Compound & Symmetry & Case & Functional & Remark & Result \\
\hline
4H-SiC & P63mc & C on Si's site next to Mg on Si's site, 4H polytype, charge +1, spin 3/2, on the hexagonal site of Si and the quasi-cubic site of Si, about Cs symmetry, nucleus: Mg with 4 C at 2.13 to 2.24 Å, part of the defect, 3.02 Å from the atom with the most spin & HSE06 & the sign means little, as η is near 1 & ²⁵Mg quadrupolar coupling constant CQ 7.55 MHz; EFG asymmetry parameter η 0.94 \\
cubic Cu & Fm-3m & atomic phosphorus adsorbed on the (111) surface, unreconstructed vicinal (332) surface, close-packed B-type steps (triangular microfacet), terrace width 11.7 Å, one P atom per 7.6 Å of step length & RPBE on rescaled PBEsol geometries & the same calculation in r2SCAN+rVV10 missed its lab check & E_terrace − E_step (total energies at the most stable site of each kind, positive if the step is preferred) 0.61 eV; shift in step-edge energy per unit length for terrace-to-step transfer of phosphorus -78 meV/Å; log₁₀ of the step/terrace Boltzmann population ratio per site at 25 °C (lowest-energy site of each, dilute limit) 10.2; log₁₀ of the step/terrace Boltzmann population ratio per site at 200 °C (lowest-energy site of each, dilute limit) 6.5; log₁₀ of the step/terrace Boltzmann population ratio per site at 400 °C (lowest-energy site of each, dilute limit) 4.5 \\
SrTiO3 in the cubic Pm-3m structure with 6.25% of the Sr atoms replaced by La (1.0×10²¹ cm⁻³) & - & neutral dopants in a periodic supercell, undoped r2SCAN lattice parameters, without SOC & LAK on r2SCAN geometries & not checked against measurements; forms that distort the whole host were lower & height of the Fermi level above the conduction band bottom in the undoped crystal with the same free-electron density and a uniform neutralising background 0.149 eV \\
Sn_In with added F near the a-HfO2/a-In2O3 interface & - & 0.3 Å into the a-In2O3 from interface 1 & HSE06 & one site in one model; includes a wider rearrangement of the stack; not checked against measurements & reaction energy for defect passivation using F2 molecules as source or sink of atoms, Fermi level at the middle of the amorphous In2O3 band gap (exothermic negative) -1.75 eV; passivation reaction energy with HF as source and 1/2 H2 as by-product, EF at mid-gap of amorphous In2O3 (negative if exothermic) 1.15 eV \\
TiBr4 on Si-terminated C54 TiSi2(111) with a preadsorbed iodine density of 5.9 × 10¹⁴ atoms/cm² & - & simulation cell of 1.36 nm² in the surface plane & r2SCAN+rVV10//rev-vdW-DF2 & the same calculation in rev-vdW-DF2 missed its lab check on clean surfaces; the layer has a lower arrangement that the search missed & ΔE_ads (negative for stable adsorption) -0.50 eV \\
fluorinated α-Al2O3 (0001) surface with an F coverage of 10.2 nm⁻² & - & reaction Al* + 3 F* + N2H4(g) → Al vacancy + AlF3(N2H4)(g) at a top Al atom (originally bonded to 3 F and 3 O), rebuilt surface, 1.37 nm² simulation cell & HSE06-D3(BJ)//r2SCAN+rVV10 & not checked against measurements; the surface has many rebuilt forms, and lower ones may exist & ΔE_rxn per atom removed (overall reaction) 2.75 eV \\
diamond cubic Si & Fd-3m & N_i-Bi_Si associate, charge +1, spin 1/2, about Cs symmetry, nucleus: N with 3 Si at 1.73 to 1.76 Å, part of the defect, 1.73 Å from the atom with the most spin & r2SCAN on HSE06 geometries & sensitive to the k-mesh; rough, as it's sensitive to the k-mesh; in a test radical the isotropic part was over 25% off the all-electron value & isotropic ¹⁴N hfcc 11.5 MHz; nitrogen-14 anisotropic hyperfine parameter (A∥ − a)/2 1.29 MHz \\
a Si dangling bond (backed by one Ge, one O and one Si) with added Cl near the interface of SiO2 on Si0.5Ge0.5(001) strained to Si & - & 0.7 Å into the Si0.5Ge0.5 from interface 2 & HSE06 & one site in one model; the site was built around H, so may be tight; a lower structure may be missing; not checked against measurements & binding energy of Cl relative to a free Cl atom (positive if bound), charge state 0 before and after binding 2.63 eV; binding energy (BE) relative to gas-phase atomic Cl (EF − E_VBM = 0 in Si0.5Ge0.5, positive means bound) 2.52 eV; Cl binding energy relative to the gas-phase atom (positive when bound, EF midway between the VBM and CBM of Si0.5Ge0.5) 2.63 eV; Cl binding energy Eb (free-atom reference, positive if bound, EF at the Si0.5Ge0.5 CBM) 2.63 eV \\
otherwise uncovered (10-10) surface of GaN & - & reaction C2H5* + H* → C2H6(g) (recombinative desorption) at two top atoms that face each other across a trough (Ga-C2H5 and N-H), 1.32 nm² slab cell & RPBE//r2SCAN+rVV10 & not checked against measurements & energy change of reaction, final state = separated products 0.47 eV; ΔE(ads. products), pre-desorption reaction energy 0.67 eV; E_des (product) -0.20 eV \\
amorphous indium-gallium oxide (2:1 In:Ga) & - & In atom (bonded to 6 O; to 7 O without the defect; 2.37 Å from the defect) at an O vacancy (charge +2; the missing O was bonded to 2 In and 2 Ga; nearest metals Ga at 2.3 Å, Ga at 2.3 Å, In at 2.4 Å, In at 2.4 Å and In at 3.6 Å) & HSE06 on r2SCAN geometries & such values missed their lab check, which had only other elements; a learned potential made the glass & indium-115 quadrupolar coupling C_Q 218 MHz \\
bare Pd(111) & - & C atom (bonded to H, N and C, and to Pd of the surface; one of 2 alike) of intact adsorbed pyridine, coverage 0.95 per nm² & RPBE ΔSCF on r2SCAN+rVV10 geometries & not checked against measurements & core-level C 1s binding-energy shift (relative to C bonded to H, N and C in gaseous pyridine, after adding the adsorbate-free surface's work function) -1.33 eV \\
NH3* → NH2* + H* on Rh(211) already carrying 9.4 × 10¹⁴ NH/cm² & - & simulation cell of 1.07 nm² in the surface plane & RPBE//rev-vdW-DF2 & it binds differently on the clean surface & change in transition-state energy from the clean surface, with both energies relative to the gas 0.98 eV \\
amorphous gallium-zinc oxide (1:1 Ga:Zn) & - & O atom (bonded to 1 Ga and 2 Zn at 1.83 to 1.90 Å), quenched structure 3, no defects & HSE06 on r2SCAN geometries & such values missed their lab check; a learned potential made the glass; the sign means little, as η is near 1 & C_Q(¹⁷O) 4.34 MHz \\
the aqueous cleavage of the In-As bond of In(OH)2(H2O)-AsH2 (a cluster model of InAs) by OH⁻ & - & 4 further explicit waters, etchant at 1 mol/L, hydrolysis & LC-ωPBE-D3(BJ)/SMD//B3LYP-D4 & this method missed its lab check; includes the metal's uptake of water; the metal may hold too few waters & ΔG(separated reactants → reactant complex) at 25 °C -38.1 kJ mol⁻¹; Gibbs energy of the first transition state relative to the separated reactants, In-As breaks, 25 °C 66.7 kJ mol⁻¹; G(INT) − G(separated reactants), bond broken, no new non-aqua group on the metal, 25 °C 56.0 kJ mol⁻¹; Gibbs free energy of the second transition state (H transfer) relative to the separated reactants at 25 °C 66.9 kJ mol⁻¹; relative free energy of the product complex (PC) at 25 °C, with the sum of the isolated reactants set to zero 0.3 kJ mol⁻¹ \\
amorphous indium-gallium oxide (1:5 In:Ga) & - & Ga atom (bonded to 5 O; 3.48 Å from the defect) at interstitial H (charge -1; as H on metal; nearest metals Ga at 1.6 Å, In at 2.1 Å, Ga at 3.0 Å, Ga at 3.0 Å and Ga at 3.3 Å) & r2SCAN & such values missed their lab check; a learned potential made the glass; usually not the lowest form at this charge & ⁷¹Ga quadrupolar coupling constant C_Q -15.4 MHz; EFG asymmetry parameter η 0.44 \\
unsupported 8-cation-layer (011) slab cleaved from ferroelectric o-ZrO2 (Pca21) & - & bulk P along [001], NH-substituted surfaces (1 O replaced per 38 Å² on each) & r2SCAN on r2SCAN+rVV10 geometries & not checked against measurements; includes the effect of the field from its faces' net charge; it may have no barrier to the lower form; only metastable & area-normalized excess energy ΔE/2A (average of both faces, relative to the crystal and free NH3 and H2O at 0 K) 2.174 J m-2; E_form referenced to monoclinic P21/c bulk and free molecular NH3 and H2O at 0 K 691.8 meV per cation \\
amorphous multicomponent oxide with In, Ga and Zn cations in a mole ratio of 10:1:1 & - & In atom (bonded to 5 O; 3.43 Å from the defect) at an O vacancy holding two H (charge +2; as one H on metal and a hydroxyl; the missing O was bonded to 2 In and 1 Ga; nearest metals Ga at 1.8 Å, In at 2.0 Å, In at 2.3 Å, In at 3.2 Å and In at 3.5 Å) & HSE06 on r2SCAN geometries & such values missed their lab check, which had only other elements; a learned potential made the glass & indium-115 quadrupolar coupling C_Q -151 MHz \\
Al(111) (clean surface) & - & C atom (in C5H7CuO2; bonded to 3 H and C; one of 2 alike) of the adsorbed product of the step Cu(acac)2 → Cu(acac)* + acac*, adsorption density 0.91 nm⁻² & PBEsol ΔSCF on r2SCAN+rVV10 geometries & not checked against measurements; the product may have lower forms & shift in C 1s core ionisation energy (binding energy plus adsorbate-free surface work function) relative to carbon attached to 4 H in CH4 gas -1.32 eV \\
beta-Ga2O3 & C2/m & S_O-N_O associate, charge 0, spin 1/2, on the O site with 3 Ga at a mean 1.91 Å and the O site with 3 Ga at a mean 1.87 Å, about C1 symmetry, nucleus: Ga with 1 N at 1.94 Å and 5 O at 1.95 to 2.14 Å, 1.94 Å from the atom with the most spin & HSE06 & this charge is never the stable one & CQ(⁶⁹Ga) -27.5 MHz; EFG asymmetry parameter η 0.71; local spin population from Voronoi analysis -0.004 electrons; atomic s spin population ρs (PAW sphere) -0.006 electrons; Np↑ − Np↓ in the atom's PAW sphere -0.008 electrons; d-projected spin magnetization within the atom's PAW sphere 0.004 electrons \\
reaction chd* → cyclo[CH2CHCHCHCHCH]* + H* on Ru(0001) precovered with 1.3 hfac per nm² & - & 1.59 nm² cell, chd: 1,3-cyclohexadiene, hfac: hexafluoroacetylacetonate & r2SCAN+rVV10//rev-vdW-DF2 & the same calculation in rev-vdW-DF2 missed its lab check on clean surfaces' barriers; any barrier to entering the layer is left out & transition-state energy relative to the gas-phase reactant -3.06 eV \\
orthorhombic ZrSi2 & Cmcm & vacancy-mediated gold diffusion, replacing Si, paired with a vacancy on the Si sublattice, axis lengths c < a < b & r2SCAN & not checked against measurements & binding energy of the solute–vacancy pair (positive values mean binding) -0.23 eV \\
aqueous equilibrium [Pb(SO4)(H2O)3] + SO4²⁻ ⇌ [Pb(SO4)2(H2O)3]²⁻ & - & ligand, in any protonation state: sulfate & DLPNO-CCSD(T)/CBS//B3LYP-D4 plus ωB97M-V/SMD solvation with no outer waters & the same calculation in ωB97M-V/SMD missed its lab check; the method's mean absolute error on like measurements is 9.5 log units & log10 K_assoc at T = 25 °C 5.0 \\
defect complex of an oxygen vacancy and an added nitrogen atom near the a-HfO2/a-SiO2 heterointerface & - & 1.2 Å into the a-HfO2 from interface 1 & r2SCAN & one site in one model; a nearby site is lower; a lower state of another sort isn't counted; a lower structure may be missing; the passivant doesn't stay bonded at the defect; includes a wider rearrangement of the stack; an unsure charge correction; not checked against measurements & dissociation energy for release of a free N atom, EF = E_VBM of a-HfO2 5.40 eV \\
W(110) (clean surface) & - & O atom (in C8H10O2Ru; bonded to C, and to W of the surface) of the adsorbed product of the step Ru(dmbd)(CO)3 → Ru(dmbd)(CO)2* + CO* (dmbd = 2,3-dimethylbutadiene), adsorption density 0.88 nm⁻² & RPBE ΔSCF on r2SCAN+rVV10 geometries & its lab check passed, but had no case like this; the product may have lower forms & O 1s BE (vs. EF, one-point calibration to experiment) 530.71 eV \\
bilayer model 2 of a-SiO2 on top of a-InGaZnO4 & - & Cu on Ga's site with added H (charge -1; 3.7 Å into the amorphous InGaZnO4 from the interface; nearest its centre are Cu at 1.0 Å, H at 1.0 Å and O at 1.9 Å) in a stack & PBEsol on HSE06 geometries & atoms' shifts narrowly missed their lab check; one small model of the interface; includes a wider rearrangement of the stack; a lower structure may be missing & defect-induced initial-state O 1s core-level shift for one atom 2.9 Å from the defect center 0.47 eV; defect-induced initial-state O 1s core-level shift for one atom 3.0 Å from the defect center 0.04 eV; defect-induced Ga 2p core-level binding energy shift (initial-state approximation, single atom at 3.0 Å from the defect centre, lower-valued of 2 groups there) 0.16 eV; initial-state Ga 2p core-level shift (CLS) in binding energy due to the defect for a single atom at 3.0 Å from its centre (higher in value of 2 inequivalent sites there) 0.31 eV; defect-induced initial-state O 1s core-level shift for one atom 3.3 Å from the defect center -0.10 eV; defect-induced initial-state In 3d core-level shift for one atom 3.4 Å from the defect center -0.20 eV \\
amorphous indium-zinc oxide (5:1 In:Zn) & - & O atom (bonded to 2 In and 1 Zn; 2.85 Å from the defect) at an O vacancy (charge +2; the missing O was bonded to 4 In; nearest metals In at 2.0 Å, In at 2.5 Å, In at 2.9 Å, In at 3.0 Å and Zn at 3.2 Å) & r2SCAN & such values missed their lab check; a learned potential made the glass; includes a lasting rearrangement of the glass & C_Q(¹⁷O) 5.05 MHz; EFG asymmetry parameter η 0.36 \\
isolated P atom on free-standing 1L h-BN with a hexagonal six-atom pore whose 6 rim atoms are each bonded to one H & - & at its landing spot on the sheet & r2SCAN+rVV10 & - & total magnetization 1 μB \\
amorphous InGaZnO4 cooled from the melt at 3 K/ps & - & O atom (bonded to 1 In, 1 Ga and 1 Zn; 3.85 Å from the defect) at interstitial H (charge -1; as a hydroxyl; nearest metals Zn at 2.5 Å, In at 2.5 Å, Zn at 2.5 Å, In at 2.6 Å and Zn at 2.6 Å) & HSE06 on r2SCAN geometries & such values missed their lab check; a learned potential made the glass; it may ionize in a larger cell; metals trap two of the electrons, and in HSE06 such forms are almost never as stable as charge +1; includes a lasting rearrangement of the glass & C_Q(¹⁷O) 5.62 MHz \\
lone Zn adatom at a square-microfaceted A step on Re(0001) & - & - & transition-state theory on RPBE with r2SCAN+rVV10's prefactor & the same calculation in r2SCAN+rVV10 missed its lab check on barriers & adatom jump rate per path on the terrace at 25 °C 5.1e+10 s⁻¹ \\
BAs (F-43m) with a substitutional tellurium concentration of 2.3×10²¹ cm⁻³ (6.25% of the arsenic sublattice) & - & neutral dopants in a periodic supercell, undoped r2SCAN lattice parameters, without SOC & r2SCAN & the same calculation in HSE06 missed its lab check & theoretical energy gap change of the dopant-free host with an equal number of excess electrons in a homogeneous neutralizing background -0.019 eV; m*_opt (undoped host + jellium, same electron concentration) 0.404 m₀; intraband plasma frequency of the pure host at equal electron doping with a homogeneous neutralizing background 2.79 eV \\
amorphous multicomponent oxide with In, Ga and Zn cations in a mole ratio of 3:1:1 & - & O atom (bonded to 1 In, 1 Ga and 1 Zn; 2.87 Å from the defect) at an O vacancy holding one H (charge +1; as H on metal; the missing O was bonded to 3 In; nearest metals In at 2.0 Å, In at 2.1 Å, In at 2.3 Å, Zn at 2.8 Å and Ga at 3.3 Å) & r2SCAN & not checked against measurements; a learned potential made the glass; includes a lasting rearrangement of the glass; without the cell's charged background, about 0.2 eV higher per unit of positive charge; with the core hole its sign may differ & initial-state O 1s core-level shift (CLS) from the mean O binding energy in the defect-free film 0.01 eV; ΔEB(O 1s, initial state) with respect to the same site in the defect-free cell 0.09 eV \\
gas-phase ligand exchange WOF4 + Al(N(CH3)2)3 → WO(N(CH3)2)F3 + Al(N(CH3)2)2F & - & - & PBE0-D3(BJ)//ωB97X-D3(BJ) & not checked against measurements & heat of reaction ΔH at 298 K -81.2 kJ mol⁻¹ \\